Simulation summary

crystal, space group, theory, remark, ΔHf [eV per atom], lab value
HfTaPtZn, P4mm, PBEsol, -, -0.33, -
Ti₆IrAu, Pm-3, PET-MAD-S 1.6 (machine-learned potential), -, -0.52, -
TaNbP2, Cm, PBE, -, -1.02, -
WSeTe, P63mc, LDA, doubtful: it includes the strain energy of another functional's geometry, -0.29, -
PbCd₂SSe₂, P-3m1, PBE, -, -0.51, -
yellow-phase RbPbI₃, -, RPBE, doubtful: it includes the strain energy of another functional's geometry, -1.00, -
Sn3GeO8, Pmmm, r²SCAN, -, -1.84, -
Ti₃N₂P₂, P2₁/m, r²SCAN+rVV10, doubtful: it includes the strain energy of another functional's geometry, -1.12, -
Ta₃NbS₁₀, Pmm2, PBE, -, -0.60, -
Cs₅SeCl₃, P-62m, MACE-MPA-0+D3(BJ) (machine-learned potential), -, -1.55, -
Au₂Sn, P6₃/mmc, WC, doubtful: it includes the strain energy of another functional's geometry, -0.04, -
VWO₅, Pmc2₁, PBE, doubtful: it includes the strain energy of another functional's geometry, -2.19, -
Mg₂SbBr, P-6m2, PET-OMat-S (machine-learned potential), -, -0.68, -
AlB3N3P, Cm, PBE, doubtful: it includes the strain energy of another functional's geometry, -0.62, -
ZrC, R-3m, PBEsol, -, 0.22, "ZrC (cubic, Fm-3m): formation enthalpy -202 kJ/mol (298 K)"
YSc₄InN₆, Cm, r²SCAN, -, -1.76, -